crystal & symmetry & measured & functional & enthalpy of formation [eV atom⁻¹] \\
\hline
B$_2$Ca$_3$Ni$_6$Ru & R-3m & - & DFT (r2SCAN) & -0.26 \\
N$_2$OZr$_2$ & P1 & - & DFT (r2SCAN) & -2.40 \\
Br$_6$Cs$_2$ErLi & R-3m & - & r2SCAN+rVV10 & -2.10 \\
Eu3In2P4 & Pnnm & - & r2SCAN+rVV10 & -1.06 \\
BiCs$_4$O$_{12}$Pa$_3$ & Im-3m & - & DFT (r2SCAN) & -2.77 \\
KO$_6$PuTi & P-31c & - & DFT (r2SCAN) & -2.62 \\
Cu$_{14}$NiSn & Amm2 & - & DFT (r2SCAN) & 0.02 \\
Hg$_4$K$_3$ & Immm & - & DFT (r2SCAN) & -0.27 \\
As$_2$Co$_5$ & P6$_3$cm & As2Co5 (phase not stated): formation enthalpy = -111.3 kJ/mol, or -0.1648 eV/atom & DFT (r2SCAN) & 0.01 \\
PrPtSn & P-62m & - & DFT (r2SCAN) & -1.12 \\
YSc2AgN & P4/mmm & - & DFT (r2SCAN) & -0.95 \\
AlGe$_2$LaPd & I-4m2 & - & DFT (r2SCAN) & -0.74 \\